Calculated properties

| crystal | theory | remark | activation barrier from the separately adsorbed reactants [eV] |
|---|---|---|---|
| reaction of adsorbed cyclo[CCCH$_{2}$CH$_{2}$CCHCH$_{2}$CH] with adsorbed O to adsorbed cyclo[CCCH$_{2}$CH$_{2}$CCCH$_{2}$CH] and OH on Rh(211) | rev-vdW-DF2 | this method missed its lab check | 1.31 |
| the reaction RuOF4* + AlH2* → RuOF3* + AlH2F* on Ru(0001) | RPBE//rev-vdW-DF2 | a lower minimum lies just before the saddle; further bonds break past the saddle; the top lies below the separated reactants or products | -0.51 |
| reaction MoH2Cp2* + H* → MoH2(Cp)* + CpH* on Mo(321) | RPBE//rev-vdW-DF2 | only an estimate, as no saddle converged | 1.90 |
| reaction CH$_{2}$CH(O)CHCH* + O* → CH$_{2}$CH(O)CHC* + OH* on the Ir(111) surface | r²SCAN+rVV10//rev-vdW-DF2 | the same calculation in rev-vdW-DF2 missed its lab check | 1.29 |